Simulation summary

Task: estimate the RPBE ΔSCF on r2SCAN+rVV10 geometries result for a surface Ru atom (bonded to 6 Al and 4 Ru, and to Cl of the adsorbate; 0.1 Å above the adsorbate-free surface's top heavy atom; one of 2 alike) beside reacted SiH3Cl (split into SiH (on Ru), 2 × H (on Ru) and Cl (on Al and Ru)) on pristine RuAl(110) (coverage 1.00 per nm²) (remark: its lab check passed, but had no case like this; its calibration, in a metal, may not carry over; other products may be lower).
Answer: Ru 3d5/2 core-level binding energy relative to EF (calibrated against one experimental peak) 278.70 eV

Q: What does r2SCAN+rVV10//rev-vdW-DF2 give for Ti(N(CH3)2)(NH3) on the mixed N/Ti termination of TiN(100) (remark: the same calculation in rev-vdW-DF2 missed its lab check)?
A: The E_form using solid Ti and CH4, NH3 and H2 gases as references is 1.07 eV.

Q: What does PBE0-D3(BJ) on r2SCAN+rVV10 geometries give for the reaction Si-Si + NH3 → Si-NH2 + H-Si of one molecule with one Si-Si bond in hydrogenated amorphous silicon carbide (a-SiC:H, 42 at.% H, Si40C44H60 cell) (at one 2.47 Å bond picked for a low transition state, with the attacked Si bonded to 3 C and 1 Si, and the leaving Si to 3 C and 1 Si at angles of 101°, 110° and 119° to the bond) (remark: the same calculation in r2SCAN+rVV10 missed its lab check on reaction energies; the glass is a bond-switching model)?
A: The ΔrE relative to the infinitely separated molecule and glass, negative if exoergic is 0.06 eV.

Q: What does r2SCAN+rVV10 + transition-state theory with a kT/h prefactor give for a normal As–As bond in the vicinity of the In0.5Ga0.5As(001)/Al2O3 interface (In0.5Ga0.5As with As termination) (1.2 Å into the In0.5Ga0.5As from interface 1, the upper As-terminated (001) face of In0.5Ga0.5As against Al2O3, total charge 0, reaction: among the atoms of As-As + HF, a step that breaks As-As, Al-O and F-H and forms As-As, As-H, Al-F and Al-F) (remark: one path at one site in one model; a more direct path may be much lower; an end point may not be fully relaxed; the path dips below its start; not checked against measurements)?
A: The log₁₀ of the forward reaction rate (s⁻¹) including zero-point energy at 125 °C is 9.5 and the log₁₀ of the forward reaction rate (s⁻¹) including zero-point energy at 400 °C is 11.1.

Q: What does r2SCAN + Boltzmann transport with a constant relaxation time give for CsCl-type MgRh (Pm-3m) (r2SCAN structure) (remark: this method missed its lab check on Hall coefficients for a constant mean free path)?
A: The ordinary Hall effect (OHE) coefficient at 295 K (weak field, negative for electrons) is 0.493 ×10⁻¹⁰ m³/C.

Q: What does ωB97M-V//ωB97X-D3(BJ) give for the gas-phase dissociative electron attachment e⁻ + Nb(OMe)3 → Nb(OMe)2 + OCH3⁻ (remark: not checked against measurements)?
A: The thermodynamic threshold (T = 0 K) is 2.69 eV.

Q: What does DFT (LDA) give for a 5-layer stack of WS2 in AbA CaC AbA BcB CbC stacking (sites lettered from the bottom, anions in capitals) (remark: not checked against measurements)?
A: The in-plane lattice parameter a constrained to the monolayer value is 3.131 Å, the potential step (top vacuum minus bottom vacuum) is -78.0 mV and the out-of-plane 2D polarization (positive upward) is -0.691 pC/m.

Q: What does PBEsol (partly with r2SCAN force constants) + T-matrix give for Si-site Mo (Mo_Si) in 4H-SiC (P6_3mc) (4H polytype, quasi-cubic (k) Si site, neutral, 2 unpaired electrons) (remark: not checked against measurements; leaves out scattering by the defect's spin or reorientation; from a small supercell, whose images affect the defect strongly)?
A: The phonon-scattering resonance frequency f_res is 3.2 THz.

Task: estimate the rev-vdW-DF2 result for atomic F adsorbed on Si-terminated C49-TiSi2(021) (axes a < c < b) (remark: this method missed its lab check).
Answer: adsorption energy E_ads (negative = bound) -5.22 eV and formation energy referenced to gas-phase HF and H2 -1.33 eV

Q: What does DD-RSH-CAM give for Ga-site Cd (Cd_Ga) in ordered Ga0.125Al0.875N (Cm) (an ordered alloy)?
A: The closest cadmium–nitrogen distance, charge state +1 is 2.08 Å, the cadmium displacement from the lattice site in the +1 charge state is 0.10 Å, the closest cadmium–nitrogen distance, charge state 0 is 2.12 Å, the cadmium displacement from the lattice site in the 0 charge state is 0.09 Å, the closest cadmium–nitrogen distance, charge state -1 is 2.16 Å and the cadmium displacement from the lattice site in the -1 charge state is 0.02 Å.

Task: estimate the r2SCAN+rVV10 result for polar orthorhombic (Pca21) Hf0.5Zr0.5O2 with Ge on 6.25% of the cation sites and Ti on 6.25% of the cation sites (stress-free, one quasi-random Hf14Zr14Ge2Ti2O64 cell).
Answer: mean Born dynamical charge of Ge 4.43 e, mean Born dynamical charge of Hf 5.27 e, mean Born dynamical charge of Zr 5.34 e, mean Born dynamical charge of Ti 5.31 e and mean Born dynamical charge of O -2.62 e

Q: What does optB88-vdW//r2SCAN+rVV10 give for the reaction O-[C6H11]* + Ru(EtCp)2 → O-Ru(EtCp)* + [C6H11]EtCp (Ru(EtCp)2 = bis(ethylcyclopentadienyl)ruthenium) at a full inhibitor layer of 3-hexyne (bound by hexyne + H* → C6H11*; 2.5 per nm²), less one molecule per cell, on a-HfO2 with an OH site density of 6.7 sites/nm² (1.19 nm² cell) (remark: not checked against measurements; one patch of a glass that a learned potential made)?
A: The transition-state energy referenced to the reactants at infinite separation is 2.03 eV, the ΔE_rxn (separated reactants → adsorbed products) is 1.10 eV and the reaction energy from the separated reactants to the separated products is 2.40 eV.

Q: What does RPBE ΔSCF on r2SCAN+rVV10 geometries give for a C atom (bonded to 2 H, N and C; one of 4 alike) of gaseous tetrakis(ethylmethylamido)titanium (Ti(NEtMe)4) (isolated molecule)?
A: The C 1s CEBE (vs. vacuum, calibrated to one measured line) is 290.68 eV and the C 1s core-level shift with respect to C bound to 4 H atoms in gaseous CH4 is -0.16 eV.

Task: estimate the LDA on r2SCAN+rVV10 geometries result for a freestanding Hf0.5Zr0.5O2 membrane with (011) faces and 8 cation layers, derived from the polar oIII polymorph (Pca2_1) (polar axis c, Hf and Zr in alternate planes, with 2 × (OH⁻ added on the positive face and H⁺ added on the negative face) per 37 Å² cell) (remark: not checked against measurements; sensitive to the arrangement of H).
Answer: vacuum level offset ΔE_vac (positive polar face minus negative polar face) 0.80 eV

Q: What does r2SCAN+rVV10 on rescaled rev-vdW-DF2 geometries give for C in place of one Si atom 5.0 Å below the Ni/Si-terminated NiSi(010) surface (axes b < a < c) (remark: the same calculation in rev-vdW-DF2 missed its lab check on pure metals)?
A: The ΔEf(C_Si) vs. CH4(g) − 2 H2(g) and solid Si is 4.39 eV.

Task: estimate the r2SCAN-D4//ωB97X-D3(BJ) result for the gas-phase dissociative ionization e⁻ + Mo(EtCp)(CO) → Mo(EtCp)⁺ (rearranged) + CO + 2 e⁻ (remark: not checked against measurements).
Answer: thermodynamic threshold (T = 0 K) 8.15 eV

Q: What does r2SCAN+rVV10 give for t-HfO2:Y (P42/nmc) with 6.25% Y on the cation sublattice and 1.56% charge-compensating V_O on the O sublattice (clamped to the polar phase's (001) plane at +2% biaxial strain, in its own lowest orientation, one quasi-random Hf30Y2O63 cell) (remark: the tetragonal cell is distorted, and is tetragonal only on average)?
A: The mean qB(Y) is 2.27 e, the mean qB(Hf) is 2.73 e and the mean qB(O) is -1.37 e.

Q: What does ωB97X-D3(BJ) give for gaseous BH(NMe2)2 (name: bis(dimethylamino)borane)?
A: The charge on the B atom from Hirshfeld population analysis (HPA) is 0.14 e, the Hirshfeld net atomic charge of the lone H substituent at the central B is -0.07 e and the Hirshfeld fragment charge of each dimethylamide ligand is -0.03 e.

Task: estimate the ωB97M-V//ωB97X-D3(BJ) result for gas-phase cleavage of the parent ion CrOBr⁺ into the fragment ion CrO⁺ and atomic Br (remark: not checked against measurements; a ground state's spin is unsure).
Answer: dissociation energy at 0 K 2.47 eV

Task: estimate the optB88-vdW//rev-vdW-DF2 result for Al(CH3)3_ads on molybdenum (111) (remark: the same calculation in rev-vdW-DF2 missed its lab check on binding energies; some starts fell apart, so it may be short-lived).
Answer: harmonic Gibbs free energy of adsorption at 10 Pa and 200 °C -1.46 eV, harmonic Gibbs free energy of adsorption at 10 Pa and 300 °C -1.16 eV and harmonic Gibbs free energy of adsorption at 10 Pa and 400 °C -0.86 eV

Q: What does harmonic transition-state theory on RPBE//rev-vdW-DF2 give for the formation of Rh(CH3CH(CH2)CH3)F5* and Al(CH3CH(CH2)CH3)2F* from RhF5* and Al(CH3CH(CH2)CH3)3F* on the Al/Rh-terminated RhAl(110) slab (remark: a lower path, on which other bonds change too, may exist; only an estimate, as no saddle converged; a reactant or product has no intact minimum)?
A: The log10 of the forward rate constant in s⁻¹ at 200 °C, per site at unit coverages is -15.4, the log10 of the forward rate constant in s⁻¹ at 300 °C, per site at unit coverages is -10.8 and the log10 of the forward rate constant in s⁻¹ at 400 °C, per site at unit coverages is -7.5.

Task: estimate the HSE06 on r2SCAN geometries result for a Ga atom (bonded to 4 O; 3.81 Å from the defect) at an O vacancy holding two H (charge +2; as one H on metal and a hydroxyl; the missing O was bonded to 3 Ga; nearest metals Ga at 1.8 Å, Ga at 2.4 Å, Ga at 2.8 Å, Ga at 2.9 Å and Ga at 3.1 Å) in amorphous InGaZnO_x (In/Ga/Zn molar ratio 1/4/1) (remark: such values missed their lab check; a learned potential made the glass).
Answer: ⁷¹Ga quadrupole coupling constant (C_Q) 23.6 MHz

Q: What does optB88-vdW//rev-vdW-DF2 give for Ru(CH3NC(CH3)NCH2)(Me-amd)(CO)2 adsorbed on Ru(0001) (Me-amd: N,N'-dimethylacetamidinate) (remark: the same calculation in rev-vdW-DF2 missed its lab check; some starts fell apart, so it may be short-lived)?
A: The formation energy (reference states: Ru(s), CH4(g), NH3(g), H2O(g), H2(g)) is 8.22 eV.

Q: What does DFT-HSE06 give for O-vacancy-assisted migration of O-site S in α-quartz SiO2 (P3_221) (path: the lowest for long-range travel along one line, charge 0) (remark: a rival form or path lies close; not checked against measurements)?
A: The lowest principal value of the migration dipole tensor, P_saddle − ⟨P_ground⟩ with the ground state averaged over its orientations (positive when it dilates the lattice) is -12.8 eV, the intermediate principal value of the saddle-point elastic dipole tensor relative to the orientation-averaged ground state (positive = expansive) is 4.8 eV and the max. principal value of the migration dipole tensor, transition state minus orientational average of the ground state (> 0 for expansion) is 7.8 eV.